{"formula": "Cr₃Li₅O₈", "sg": "#22", "xc": "DFT-r2SCAN", "net magnetic moment μ [μ_B/atom]": 0.44}
{"formula": "FeGaRh₂", "sg": "#139", "xc": "DFT-r2SCAN", "net magnetic moment μ [μ_B/atom]": 1.13}
{"formula": "La₂MgO₄", "sg": "#64", "xc": "DFT-r2SCAN", "net magnetic moment μ [μ_B/atom]": 0.00}
{"formula": "As₂Cs₂Sn", "sg": "#72", "xc": "HSEsol", "net magnetic moment μ [μ_B/atom]": 0.00}
{"formula": "C₃Cl₉N₃", "sg": "#146", "xc": "r2SCAN+D4", "net magnetic moment μ [μ_B/atom]": 0.00}
{"formula": "Cl₈Mg₅Nb₂Se₄", "sg": "#164", "xc": "r2SCAN+rVV10", "net magnetic moment μ [μ_B/atom]": 0.00}
{"formula": "O₆RbU₂", "sg": "#26", "xc": "DFT-r2SCAN", "net magnetic moment μ [μ_B/atom]": 0.00}
{"formula": "BaFe₂NaO₆", "sg": "#12", "xc": "DFT-r2SCAN", "net magnetic moment μ [μ_B/atom]": 0.00}
{"formula": "PbCl2-type BaCl₂", "xc": "r2SCAN+rVV10", "net magnetic moment μ [μ_B/atom]": 0.00}
{"formula": "vacancy-ordered double perovskite Cl₆Rb₂Sn", "sg": "#225", "xc": "DFT-PBE", "net magnetic moment μ [μ_B/atom]": 0.00}
{"formula": "Co₂Cs₂O₅", "sg": "#66", "xc": "DFT-r2SCAN", "net magnetic moment μ [μ_B/atom]": 0.00}
{"formula": "Rb3Mn4Fe2Sb6", "sg": "C2/m", "xc": "DFT-r2SCAN", "net magnetic moment μ [μ_B/atom]": 0.00}